Simulation summary

| formula | symmetry | system | theory | remark | result |
|---|---|---|---|---|---|
| Cs2Pt3Se4 | Fmmm, orthorhombic | P substitutional on Se (PSe), on 1 of 16 sublattice sites | vdW-DF-cx | - | total magnetization of the cell 0.999 Bohr magnetons; maximum local spin moment 0.131 Bohr magnetons |
| V2Ir9Ni | P4/mmm | neutral Ni vacancy, 48-atom cell | DFT (r2SCAN) | - | average outward displacement of the defect's nearest neighbors -0.004 Å; maximum change in position of a host atom 0.043 Å |
| NbVSb4 | Cm, monoclinic | - | DFT (PBEsol) | - | heat of formation -0.23 eV/atom |
| Sc5PSe4 | I4/m, tetragonal | - | DFT (PBEsol) | - | heat of formation -1.70 eV/atom |
| ZnTiNb2O8 | P2, monoclinic | neutral Ti self-interstitial (Ti_i), 24 atoms/cell | hybrid DFT (HSE06) | - | calculated largest Eg near the Fermi energy 2.861 eV; calculated energy gap between occupied and unoccupied states 0.000 eV; total magnetization of the cell 2 Bohr magnetons; maximum local spin moment 0.733 Bohr magnetons |
| LaPdSb2 | P4/nmm | (100) surface, 8.9 Å film | DFT (PBEsol) | - | average nearest-neighbour interatomic distance 2.812 Å; film thickness measured between the outermost atomic centers 7.402 Å; min. internuclear distance 2.614 Å |
| WTiO4 | I41md | (110) surface, 9.5 Å film | hybrid DFT (HSE06) | doubtful: it includes the strain energy of another functional's geometry | specific surface energy 0.68 J/m^2 |
| Rh4Pt(110) slab | I4/m, tetragonal | 8.5 Å thick layer | DFT (PBEsol) | - | specific surface energy 2.94 J/m^2 |
| Cd4ZnO5 | R3m, rhombohedral | - | DFT (r2SCAN) | - | lattice parameter a 3.489 Å; lattice constant c 43.65 Å |
| Ta4NbMo | Amm2, orthorhombic | - | DFT (r2SCAN) | - | calculated electronic band gap 0.00 eV |
| Mg2GaGe | P21/m | (010) surface, 6.0 Å film | DFT (PBEsol) | - | vacuum work function 4.12 eV |
| Hf4ZnGa | P4/mcc, tetragonal | - | DFT (PBEsol) | - | heat of formation -0.28 eV/atom |
| In6P4AsSb | C2, monoclinic | neutral P vacancy defect (VP) (site 2 of 4), 36 atoms/cell | DFT (r2SCAN) | - | calculated energy gap between occupied and unoccupied states 0.000 eV |
| Cu2HfAs2 | P-3m1, trigonal | neutral He interstitial defect (He_i), 30 atoms/cell | DFT (r2SCAN) | - | maximum change in position of a host atom 0.077 Å |
| Sc2SbS | R-3m, rhombohedral | - | DFT (r2SCAN) | - | lattice parameter a 3.883 Å; lattice constant c 19.57 Å |
| Ga2PSb | C2/m | - | DFT (r2SCAN) | - | density of states within about 0.2 eV of the Fermi energy 0.408 states/eV per atom; average vF 9.176 10⁵ m/s |
| Mg6S4TeSe | P1 | - | DFT-LDA | - | electron effective mass 0.22 mₑ |
| In8Te4Se3S | P3m1, trigonal | Sb substitutional on Te (SbTe) (site 1 of 4), on 1 of 12 sublattice sites | r2SCAN+D3(BJ) | - | substitution energy 1.50 eV |
| HfZrS2Te2 | Cm | sheet, 1 layer | DFT-LDA | doubtful: it includes the strain energy of another functional's geometry | heat of formation -1.20 eV/atom |
| V4C3Si | P63/mmc | - | DFT (PBEsol) | - | c33 425.1 GPa; c44 192.8 GPa; ν_VRH 0.245 |
| Sc6SeS5(010) slab | C2/m, monoclinic | 16.5 Å thick layer | DFT (PBEsol) | - | specific surface energy 1.20 J/m^2 |
| TlCuBiCl6 | C2, monoclinic | - | hybrid DFT (HSE06) | - | calculated electronic band gap 2.30 eV |
| NbSe2 | P63/mmc | Sc substituting for Nb (site 2 of 2), 1 in 12 | HSE06+D3(BJ) | doubtful: it includes the strain energy of another functional's geometry | substitution energy -0.64 eV |
| K2Pb2O3 | I213 | Sn substituting for Pb, 1 in 8 | DFT (r2SCAN) | - | lattice parameter a 8.441 Å; average distance from the dopant site to its 3 nearest neighbors 2.056 Å; lattice volume change on a per-atom basis -0.319 % |